Simulation summary

crystal & space group & system & method & remark & result \\
\hline
trigonal niobium hemicarbide & P-3m1, trigonal & -1% biaxial strain in the (11-20) plane & PBEsol+DMFT & - & long-time d-shell moment in the paramagnet (maximum over sites) 0.000 Bohr magnetons; largest equal-time local magnetic moment of any d shell 1.680 Bohr magnetons; ratio of the quasiparticle effective mass to the band mass 1.074 \\
Pd2AuTe6 & P-31m & - & PBEsol+DMFT & - & long-time d-shell moment in the paramagnet (maximum over sites) 0.035 Bohr magnetons; largest equal-time local magnetic moment of any d shell 0.811 Bohr magnetons; ratio of the quasiparticle effective mass to the band mass 1.015 \\
trigonal Co$_{9}$FeCr$_{2}$N$_{3}$ & P-3m1, trigonal & - & PBEsol+DMFT & - & long-time d-shell moment in the paramagnet (maximum over sites) 4.344 Bohr magnetons; largest equal-time local magnetic moment of any d shell 4.436 Bohr magnetons \\
hexagonal niobium(II) sulfide & P6$_{3}$/mmc, hexagonal & started as wurtzite & PBEsol+DMFT & - & long-time d-shell moment in the paramagnet (maximum over sites) 0.211 Bohr magnetons; largest equal-time local magnetic moment of any d shell 1.771 Bohr magnetons; ratio of the quasiparticle effective mass to the band mass 1.176 \\
triclinic RuLaBa$_{2}$O$_{6}$ & P-1, triclinic & - & PBEsol+DMFT & - & long-time d-shell moment in the paramagnet (maximum over sites) 2.409 Bohr magnetons; largest equal-time local magnetic moment of any d shell 2.720 Bohr magnetons \\
tetragonal Al$_{5}$Ni$_{4}$Pt & P4/m, tetragonal & - & PBEsol+DMFT & - & long-time d-shell moment in the paramagnet (maximum over sites) 0.044 Bohr magnetons; largest equal-time local magnetic moment of any d shell 0.928 Bohr magnetons; ratio of the quasiparticle effective mass to the band mass 1.127 \\
tetragonal AlPbMn$_{2}$ & P4/mmm, tetragonal & on the lattice of Mn2GaAl & PBEsol+DMFT & - & long-time d-shell moment in the paramagnet (maximum over sites) 1.218 Bohr magnetons; largest equal-time local magnetic moment of any d shell 2.204 Bohr magnetons; ratio of the quasiparticle effective mass to the band mass 2.586 \\
tetragonal Fe$_{3}$RhTa$_{4}$ & P4/mmm, tetragonal & +1.5% shear strain between [100] and [001] & PBEsol+DMFT & - & long-time d-shell moment in the paramagnet (maximum over sites) 1.038 Bohr magnetons; largest equal-time local magnetic moment of any d shell 1.924 Bohr magnetons; ratio of the quasiparticle effective mass to the band mass 2.283 \\
hexagonal Ti$_{3}$S & P6$_{3}$22, hexagonal & - & PBEsol+DMFT & - & long-time d-shell moment in the paramagnet (maximum over sites) 0.136 Bohr magnetons; largest equal-time local magnetic moment of any d shell 1.670 Bohr magnetons \\
monoclinic Ru$_{2}$LaKO$_{6}$ & C2/m, monoclinic & - & PBEsol+DMFT & - & long-time d-shell moment in the paramagnet (maximum over sites) 1.565 Bohr magnetons; largest equal-time local magnetic moment of any d shell 1.983 Bohr magnetons \\
orthorhombic CoMnB$_{2}$ & Pmc2$_{1}$, orthorhombic & at 6 GPa & PBEsol+DMFT & - & long-time d-shell moment in the paramagnet (maximum over sites) 0.994 Bohr magnetons; largest equal-time local magnetic moment of any d shell 2.123 Bohr magnetons; ratio of the quasiparticle effective mass to the band mass 1.924 \\
MoMnAs & P-43m & -0.75% uniaxial strain along [110] & PBEsol+DMFT & - & long-time d-shell moment in the paramagnet (maximum over sites) 0.166 Bohr magnetons; largest equal-time local magnetic moment of any d shell 1.933 Bohr magnetons; ratio of the quasiparticle effective mass to the band mass 1.226 \\
orthorhombic RhLaCd$_{2}$ & Cmcm, orthorhombic & on the lattice of Mg2LaRh & PBEsol+DMFT & - & long-time d-shell moment in the paramagnet (maximum over sites) 0.034 Bohr magnetons; largest equal-time local magnetic moment of any d shell 1.078 Bohr magnetons; ratio of the quasiparticle effective mass to the band mass 1.037 \\
HfTiBr6 & P-31m & +1.5% biaxial strain in the (11-20) plane & PBEsol+DMFT & - & long-time d-shell moment in the paramagnet (maximum over sites) 1.669 Bohr magnetons; largest equal-time local magnetic moment of any d shell 1.967 Bohr magnetons \\
tetragonal RuFe$_{2}$Cr & I-4m2, tetragonal & - & PBEsol+DMFT & - & long-time d-shell moment in the paramagnet (maximum over sites) 0.786 Bohr magnetons; largest equal-time local magnetic moment of any d shell 2.068 Bohr magnetons; ratio of the quasiparticle effective mass to the band mass 1.849 \\
cubic TlCuK$_{2}$F$_{6}$ & Fm-3m, cubic & - & PBEsol+DMFT & - & long-time d-shell moment in the paramagnet (maximum over sites) 0.785 Bohr magnetons; largest equal-time local magnetic moment of any d shell 0.989 Bohr magnetons \\
rhombohedral Co$_{3}$Fe$_{3}$Mn$_{2}$Hf$_{4}$ & R-3m, rhombohedral & - & PBEsol+DMFT & - & long-time d-shell moment in the paramagnet (maximum over sites) 1.370 Bohr magnetons; largest equal-time local magnetic moment of any d shell 2.388 Bohr magnetons; ratio of the quasiparticle effective mass to the band mass 1.966 \\
Sc2CoRh3Sn2 & Fmmm & +1.5% uniaxial strain along [100] & PBEsol+DMFT & - & long-time d-shell moment in the paramagnet (maximum over sites) 0.315 Bohr magnetons; largest equal-time local magnetic moment of any d shell 1.447 Bohr magnetons; ratio of the quasiparticle effective mass to the band mass 1.234 \\
cubic IrFeTaTi & F-43m, cubic & - & PBEsol+DMFT & - & long-time d-shell moment in the paramagnet (maximum over sites) 1.477 Bohr magnetons; largest equal-time local magnetic moment of any d shell 2.103 Bohr magnetons \\
rhombohedral CuRbF$_{6}$ & R-3m, rhombohedral & - & PBEsol+DMFT & - & long-time d-shell moment in the paramagnet (maximum over sites) 0.044 Bohr magnetons; largest equal-time local magnetic moment of any d shell 1.104 Bohr magnetons \\
orthorhombic Ti$_{2}$Sb$_{2}$TeSe & Imm2, orthorhombic & at 1 GPa & PBEsol+DMFT & - & long-time d-shell moment in the paramagnet (maximum over sites) 0.078 Bohr magnetons; largest equal-time local magnetic moment of any d shell 1.609 Bohr magnetons; ratio of the quasiparticle effective mass to the band mass 1.120 \\
trigonal MoTiS$_{2}$Se$_{2}$ & P3m1, trigonal & -1.5% uniaxial strain along [11-20] & PBEsol+DMFT & - & long-time d-shell moment in the paramagnet (maximum over sites) 0.038 Bohr magnetons; largest equal-time local magnetic moment of any d shell 1.751 Bohr magnetons; ratio of the quasiparticle effective mass to the band mass 1.090 \\
IrNi7 & Fm-3m & +3% uniaxial strain along [001] & PBEsol+DMFT & - & long-time d-shell moment in the paramagnet (maximum over sites) 0.473 Bohr magnetons; largest equal-time local magnetic moment of any d shell 1.051 Bohr magnetons; ratio of the quasiparticle effective mass to the band mass 1.982 \\
trigonal TiMo$_{2}$Se$_{6}$ & P-31m, trigonal & on the lattice of Zr2TiSe6 & PBEsol+DMFT & - & long-time d-shell moment in the paramagnet (maximum over sites) 1.179 Bohr magnetons; largest equal-time local magnetic moment of any d shell 2.153 Bohr magnetons; ratio of the quasiparticle effective mass to the band mass 2.090 \\
rhombohedral RuY & R-3m, rhombohedral & - & PBEsol+DMFT & - & long-time d-shell moment in the paramagnet (maximum over sites) 0.154 Bohr magnetons; largest equal-time local magnetic moment of any d shell 1.484 Bohr magnetons; ratio of the quasiparticle effective mass to the band mass 1.193 \\
trigonal NiPd$_{2}$Si$_{2}$ & P3m1, trigonal & - & PBEsol+DMFT & - & long-time d-shell moment in the paramagnet (maximum over sites) 0.464 Bohr magnetons; largest equal-time local magnetic moment of any d shell 1.026 Bohr magnetons; ratio of the quasiparticle effective mass to the band mass 1.551 \\
H4MnNBr3 & P63 & - & PBEsol+DMFT & not the ground state & long-time d-shell moment in the paramagnet (maximum over sites) 4.865 Bohr magnetons; largest equal-time local magnetic moment of any d shell 4.878 Bohr magnetons \\
tetragonal Co$_{2}$PtAl$_{5}$ & I4/mmm, tetragonal & - & PBEsol+DMFT & - & long-time d-shell moment in the paramagnet (maximum over sites) 0.180 Bohr magnetons; largest equal-time local magnetic moment of any d shell 1.301 Bohr magnetons; ratio of the quasiparticle effective mass to the band mass 1.273 \\
CuFeS2 & I-4 & +3% uniaxial strain along [001] & PBEsol+DMFT & - & long-time d-shell moment in the paramagnet (maximum over sites) 2.289 Bohr magnetons; largest equal-time local magnetic moment of any d shell 2.703 Bohr magnetons \\
tetragonal AgNi$_{2}$Fe & P4/mmm, tetragonal & - & PBEsol+DMFT & - & long-time d-shell moment in the paramagnet (maximum over sites) 2.292 Bohr magnetons; largest equal-time local magnetic moment of any d shell 2.612 Bohr magnetons \\
triclinic PtNi$_{3}$La$_{4}$O$_{10}$ & P-1, triclinic & - & PBEsol+DMFT & - & long-time d-shell moment in the paramagnet (maximum over sites) 1.840 Bohr magnetons; largest equal-time local magnetic moment of any d shell 1.888 Bohr magnetons \\
trigonal Sn$_{3}$V$_{2}$SSe$_{9}$ & P3m1, trigonal & - & PBEsol+DMFT & - & long-time d-shell moment in the paramagnet (maximum over sites) 1.165 Bohr magnetons; largest equal-time local magnetic moment of any d shell 2.050 Bohr magnetons; ratio of the quasiparticle effective mass to the band mass 2.014 \\